Computed values

Hg2SnPbS2 (space group Pm)
functional: GGA-PBEsol
energy of mixing from HgSnS and HgPbS in the P3m1 structure: -6.343 meV/atom

LaIBr2 (space group Cmc2_1)
functional: HSE06+D3(BJ)
bulk modulus: 25 GPa